Calculated properties

Nb3 S8 Ta1 (space group Cmmm), (100) face, 8.5 Å thick layer by DFT (PBEsol) => near-Fermi-level density of states (DOS, window half-width ≈ 0.2 eV) 0.706 states/eV per atom
Co1 Ir3 W2 (space group R-3m) by PET-OMat-S (machine-learned potential) (remark: not the ground state; doubtful: the cell and its end members may not have kept one structure) => WCo2–WIr2 mixing energy (Fd-3m endmembers as reference) -109.7 meV/atom
Hf2 Se6 Zr1 (space group C2/m) by MACE-MPA-0+D3(BJ) (machine-learned potential) => atomic volume 24.1 Å3/atom
In2 S1 Te2 (space group Cm), (010) face, 8.5 Å thick layer by DFT (PBE) => surface energy σ 0.16 J m⁻²
Al4 As2 Ga2 P1 Sb3 (space group Pm), substitutional tin impurity at the gallium site (next to 1 As, 1 P and 2 Sb), 1 of 4 replaced by MACE-MPA-0 (machine-learned potential) => substitution energy 0.68 eV
Mg1 S1 Se1 Zn1 (space group R3m), (11-20) face, 4.0 Å thick layer by DFT (PBE) => calculated electronic band gap 2.96 eV
As3 K1 Zn4 (space group P4/mmm), neutral missing potassium atom, 32-atom supercell, referenced to the pure elements by r2SCAN meta-GGA => formation enthalpy 2.23 eV
In2 S1 Se1 (space group R3m), 2D sheet, 1 ML by PBE+D3 => CBM effective mass 0.22 m_0